When substitutional Bi on the S site (site 2 of 3) in La₃CuSiS₇ in P6₃ (1 in 14) is calculated with DFT-HSE06 (remark: doubtful: it includes the strain energy of another functional's geometry), the substitution energy E_sub is 4.32 eV. We ran r2SCAN+rVV10 on substitutional Al on the Mg site in Mg₃Pd₂Ag₃ in P6̄2m (1 in 9) (remark: doubtful: it includes the strain energy of another functional's geometry) and found that its substitution energy E_sub is -0.36 eV. We ran DFT-HSE06 on Ta substituting for Ti in TiMo3 in Fm-3m (1 in 8) and found that its substitution energy E_sub is -0.26 eV. We ran PET-OMat-S (machine-learned potential) on substitutional Ge on the Sn site (site 3 of 3) in Mg₆Sn₅Bi in C2/m (1 in 10) and found that its substitution energy E_sub is 0.18 eV. We ran PET-OMat-S (machine-learned potential) on substitutional Sn on the Si site in Ag₂SiS₃ in Cmc2₁ (1 in 6) and found that its substitution energy E_sub is 0.84 eV. We ran DFT-HSE06 on substitutional Ga on the Sn site in Cs₂SnCl₂At₂ in I4/mmm (1 in 5) and found that its substitution energy E_sub is 0.63 eV. When F substituting for N in LaRh2Si2N in I4/mmm (1 in 5) is calculated with DFT-r2SCAN, the substitution energy E_sub is -1.00 eV. We ran DFT-PBEsol on Si substituting for Ge in BaAu2GeTe4 in I222 (1 in 4) and found that its substitution energy E_sub is -0.09 eV. When substitutional Ga on the Te site in Cs₂TeO₃ in P3 (1 in 6) is calculated with DFT-HSE06 (remark: doubtful: it includes the strain energy of another functional's geometry), the substitution energy E_sub is 1.92 eV. When Ir substituting for Ta in Ba2LaTaO6 in R-3 (1 in 4) is calculated with DFT-HSE06 (remark: doubtful: it includes the strain energy of another functional's geometry), the substitution energy E_sub is 8.58 eV. When Ca substituting for Ga (site 2 of 2) in beta-Ga2Se3 in Cc (1 in 20) is calculated with DFT-PBEsol, the substitution energy E_sub is -0.94 eV. We ran MACE-MPA-0+D3(BJ) (machine-learned potential) on substitutional Cd on the Tl site in Pd₂TlSe₃ in P3̄m1 (1 in 6) and found that its substitution energy E_sub is 0.08 eV. When substitutional Ti on the Sc site in ScZr₃O in Pm3̄m (1 in 8) is calculated with PET-MAD-S 1.6 (machine-learned potential), the substitution energy E_sub is -0.01 eV. We ran DFT-PBEsol on Ti substituting for V in VMo2CrN4 in P3m1 (1 in 4) and found that its substitution energy E_sub is -0.75 eV. We ran PET-OMat-S (machine-learned potential) on As substituting for Si in thortveitite (Sc2Si2O7) in C2/m (1 in 8) and found that its substitution energy E_sub is 6.12 eV. When substitutional In on the Ga site in CaGa₂As₂ in P6₃/mmc (1 in 28) is calculated with MACE-MPA-0+D3(BJ) (machine-learned potential), the substitution energy E_sub is 0.36 eV. We ran SG4 on Al substituting for Si in ZrCoSi in P4/nmm (1 in 8) and found that its substitution energy E_sub is 1.70 eV. We ran SevenNet-0 (machine-learned potential) on substitutional N on the S site (site 6 of 6) in NbSnS₃Se in P3m1 (1 in 18) (remark: doubtful: it includes the strain energy of another functional's geometry) and found that its substitution energy E_sub is 0.28 eV. When substitutional Ga on the Co site in cubic Laves phase NbCo₂ (1 in 16) is calculated with DFT-HSE06, the substitution energy E_sub is -1.87 eV. When substitutional Cr on the W site (site 1 of 2) in W₂VSnS₈ in Cm (1 in 4) is calculated with MACE-MPA-0 (machine-learned potential) (remark: doubtful: it includes the strain energy of another functional's geometry), the substitution energy E_sub is 0.93 eV. We ran r2SCAN+SOC on Ti substituting for Zr in Sc2ZrAl6 in P6/mmm (1 in 6) and found that its substitution energy E_sub is 0.63 eV. When substitutional Si on the P site (site 2 of 3) in In₃Ga₄P₃As₄ in Cm (1 in 9) is calculated with PET-OMat-S+D3(BJ) (machine-learned potential), the substitution energy E_sub is 1.65 eV. We ran PET-OMat-S+D3(BJ) (machine-learned potential) on substitutional Au on the Ti site in 1T-TiS₂ (1 in 9) and found that its substitution energy E_sub is 5.21 eV. When substitutional vanadium on the W site (site 2 of 2) in TaW₃Mo₄ in Pmmm (1 in 12) is calculated with vdW-DF3-opt1, the substitution energy E_sub is -0.23 eV. We ran DFT-r2SCAN on substitutional Cu on the Mg site (next to 4 Se) in Mg₂Zn₃SSe₄ in Imm2 (1 in 10) and found that its substitution energy E_sub is 3.12 eV. When substitutional C on the P site in BaGaP₂O₈ in P3̄ (1 in 6) is calculated with DFT-r2SCAN, the substitution energy E_sub is 6.77 eV. When B substituting for C in HfTaCN in P3m1 (1 in 9) is calculated with r2SCAN+rVV10, the substitution energy E_sub is 0.98 eV. We ran rev-vdW-DF2 on substitutional Ni on the Cr site (site 2 of 3) in Cr₅B₆ in Cmmm (1 in 20) (remark: doubtful: it includes the strain energy of another functional's geometry) and found that its substitution energy E_sub is 0.89 eV. When substitutional S on the F site (site 1 of 2) in Cd₄OF₆ in P4₂/nmc (1 in 24) is calculated with DFT (LDA) (remark: doubtful: it includes the strain energy of another functional's geometry), the substitution energy E_sub is 5.13 eV. When substitutional H on the N site in Ti₇GaN₂ in Fm3̄m (1 in 8) is calculated with SevenNet-0 (machine-learned potential), the substitution energy E_sub is 2.78 eV. We ran DFT-r2SCAN on substitutional Sr on the Na site in KNa₂BO₃ in Pmmn (1 in 8) and found that its substitution energy E_sub is 0.85 eV. We ran r2SCAN+D3(BJ)-ATM+SOC on substitutional Y on the Ba site in cubic perovskite BaNbO₃ in Pm3̄m (1 in 8) (remark: doubtful: it includes the strain energy of another functional's geometry) and found that its substitution energy E_sub is 1.76 eV.